First-principles data

the aqueous conversion of [TaO(C5H7O2)2(OH)] (distorted octahedral, singlet, ligand bound by 4 carbonyl O) to [Ta(C5H7O2)2(OH)3] (capped octahedral, singlet, ligand bound by 4 carbonyl O), balanced by liquid water; ligand, in any protonation state: acetylacetonate by PBE0-D3(BJ)/SMD//B3LYP-D4 with no outer waters (remark: not checked against measurements) -> standard Gibbs energy change at 25 °C 27.8 kJ/mol
V_Al near the SiO2/Al0.25Ga0.75N interface on the polar faces of Al0.25Ga0.75N, Al0.25Ga0.75N side of interface 1 (metal face (0001), against SiO2), 3.1 Å deep, coordinated by 4 N by HISS (remark: one site in one model; the defect moves or rebonds away from this site; not converged with the cell's size; an unsure charge correction; the same calculation in HSE06 missed its lab check) -> transition level above valence band of Al0.25Ga0.75N (+4/+3) 0.76 eV
La2O3(0001) (hexagonal, hydroxylated, 10.0 OH/nm²), Al atom (in AlClHO; bonded to O and Cl, and to 2 O of the surface) of the adsorbed product of the step O-AlMeCl* + H2O → O-AlCl(OH)* + CH4 (earlier: AlMe2Cl monomer binds at O-H and loses Me as CH4), adsorbate coverage of 0.83 per nm² by r2SCAN ΔSCF on r2SCAN+rVV10 geometries (remark: its lab check passed, but had no case like this; one of several forms of this termination; the surface is metastable, as it has a lower form; its calibration, in a metal, may not carry over; the product may have lower forms; a little less sure, as it converged slowly) -> core-level Al 2p3/2 binding energy (from the vacuum level of the adsorbate-free surface, calibrated to one measured line) 77.47 eV
Al3Sc (Pm-3m), Os migration by the vacancy mechanism, on Al's site, paired with a vacancy of Al by optB86b-vdW on r2SCAN geometries (remark: not checked against measurements) -> solute-vacancy binding energy (positive if they attract) 0.01 eV